[PBEsol] Cd4Te3Se (P-43m): calculated band-gap energy = 0.50 eV
[PBE0@PBE] YNbO4 (P2/c), (001) surface, 10.5 Å film: calculated lowest direct bandgap = 6.340 eV; vs observed: bulk YNbO4 (C2/c): band gap 4.1 eV
[HSE06@PBE] KInTe2(101) (I4/mcm), t_film = 11.3 Å: valence band maximum below the vacuum level = 5.27 eV
[rev-vdW-DF2] pyrite-type RhSe2(001), t_film = 12.2 Å: WF = 4.97 eV
[PBE+D3] Ga3PAs2(100) (Imm2), t_film = 8.0 Å (remark: doubtful: it includes the strain energy of another functional's geometry): surface energy = 0.80 J m⁻²
[BLYP] HfSiO4 (Cmmm), (010) surface, 13.0 Å film (remark: doubtful: it includes the strain energy of another functional's geometry): surface energy = 0.96 J m⁻²
[PBE+D4] 4H-Ag (P63/mmc), (0001) surface, 4.7 Å film (remark: doubtful: it includes the strain energy of another functional's geometry): surface energy = 1.23 J m⁻²; vs observed: Ag (Fm-3m): mean surface energy 1.13 J/m² (solid-vapor interface)
[PBEsol] In3GaN3As (Pm): DOS within ~0.4 eV of E_F = 0.116 states/eV per atom